Simulation summary

Task: estimate the r²SCAN+rVV10 result for Hf2ZrCN2 (C2, monoclinic).
Answer: DOS within ~0.4 eV of EF 0.254 states/eV per atom

Q: What does PBE+D3 give for Ga4Al4N7As (Pm, monoclinic) (under 1.5 GPa pressure)?
A: The DOS within ~0.4 eV of EF is 0.053 states/eV per atom.

Task: estimate the r²SCAN+rVV10 result for TiWAl2Co2 (Pm).
Answer: DOS within ~0.4 eV of EF 0.990 states/eV per atom

Q: What does r²SCAN give for B7N4P3 (R3m, rhombohedral) (biaxially strained by -0.75% in the (0001) plane)?
A: The DOS within ~0.4 eV of EF is 0.041 states/eV per atom.

Task: estimate the GGA-PBEsol result for ZnMn2Se4 (Fd-3m, cubic) (+1.5% strain along [001], no Poisson relaxation).
Answer: DOS within ~0.4 eV of EF 0.497 states/eV per atom, spin polarization P close to the Fermi level 34.77 %, maximum site-projected spin moment 3.590 μB, energy difference ΔE with respect to the unstrained lattice 0.485 meV atom⁻¹ and σ (uniaxial, tension positive) 0.995 GPa

Q: What does WC give for Hf2NbTi3C6 (C2/m, monoclinic)?
A: The DOS within ~0.4 eV of EF is 0.215 states/eV per atom.

Task: estimate the r²SCAN result for ZrTi6PtSi8 (Pm, monoclinic) (under 7.5 GPa pressure).
Answer: DOS within ~0.4 eV of EF 0.457 states/eV per atom

Task: estimate the PBEsol+D3(BJ) result for CuAl2O4 (Fd-3m).
Answer: DOS within ~0.4 eV of EF 0.489 states/eV per atom, spin polarization P close to the Fermi level -67.90 % and maximum site-projected spin moment 0.627 μB

Q: What does r²SCAN give for Co5Rh (Pmm2, orthorhombic)?
A: The DOS within ~0.4 eV of EF is 0.864 states/eV per atom, the spin polarization P close to the Fermi level is -59.63 % and the maximum site-projected spin moment is 2.024 μB.

Task: estimate the GGA-PBE result for CuSe (Cmcm, orthorhombic).
Answer: DOS within ~0.4 eV of EF 0.384 states/eV per atom

Task: estimate the WC result for Rb4Au7Sn2 (R-3m, rhombohedral) (biaxially strained by +0.75% in the (11-20) plane).
Answer: DOS within ~0.4 eV of EF 0.227 states/eV per atom, energy difference ΔE with respect to the unstrained lattice 0.371 meV atom⁻¹ and average in-plane stress (tensile positive) 0.294 GPa

Q: What does GGA-PBE give for Hf5NbCN5 (P3m1, trigonal)?
A: The DOS within ~0.4 eV of EF is 0.302 states/eV per atom.

Q: What does GGA-PBE give for CoNi3Si8 (C2/m)?
A: The DOS within ~0.4 eV of EF is 0.194 states/eV per atom.

Task: estimate the GGA-PBE result for Ti3Ta3Al2C4 (P3m1, trigonal).
Answer: DOS within ~0.4 eV of EF 0.317 states/eV per atom

Task: estimate the r²SCAN result for NbWTi2O8 (Cm, monoclinic) ((001) biaxial strain, ε∥ = +1%, ε⊥ = 0).
Answer: DOS within ~0.4 eV of EF 0.158 states/eV per atom, energy difference ΔE with respect to the unstrained lattice 3.625 meV atom⁻¹ and average in-plane stress (tensile positive) 4.561 GPa

Q: What does GGA-PBEsol give for TaWN2 (P-6, hexagonal)?
A: The DOS within ~0.4 eV of EF is 0.472 states/eV per atom.